Simulation summary

wurtzite zinc(II) oxide (space group P63mc), As-for-Zn substitution, charge +1 by HSE06 hybrid DFT → distance from As to O (the 2 nearest O) 1.83 Å, stretching force constant between As and O (the 2 nearest O) 13.7 eV/Å², distance from As to O (the 3rd nearest O) 1.85 Å, stretching force constant between As and O (the 3rd nearest O) 12.1 eV/Å², distance from As to O (the 4th nearest O) 2.62 Å, stretching force constant between As and O (the 4th nearest O) -0.3 eV/Å²
monoclinic hafnia, As-for-Hf substitution, charge -1 by HSE06 hybrid DFT → distance from As to O (the 5th nearest O) 2.57 Å, stretching force constant between As and O (the 5th nearest O) -1.4 eV/Å², distance from As to O (the 6th nearest O) 2.58 Å, stretching force constant between As and O (the 6th nearest O) -1.0 eV/Å², distance from As to O (the 7th nearest O) 2.67 Å, stretching force constant between As and O (the 7th nearest O) -0.9 eV/Å²
bixbyite In2O3 (space group Ia-3), As on O's site, charge +1, As relaxed off the site by HSE06 hybrid DFT → distance from As to O (the nearest O among the neighbors of As and of its starting site) 1.86 Å, stretching force constant between As and O (the nearest O among the neighbors of As and of its starting site) 15.2 eV/Å², distance from As to In (the nearest In among the neighbors of As and of its starting site) 2.39 Å, stretching force constant between As and In (the nearest In among the neighbors of As and of its starting site) 13.7 eV/Å², distance from As to In (the 2nd to 3rd nearest In among the neighbors of As and of its starting site) 2.58 Å, stretching force constant between As and In (the 2nd to 3rd nearest In among the neighbors of As and of its starting site) 7.6 eV/Å²
corundum (aluminum oxide), As-for-Al substitution, charge +2 by HSE06 hybrid DFT → distance from As to O (the 3 nearest O) 1.80 Å, stretching force constant between As and O (the 3 nearest O) 12.4 eV/Å², distance from As to O (the 4th to 6th nearest O) 1.88 Å, stretching force constant between As and O (the 4th to 6th nearest O) 5.9 eV/Å²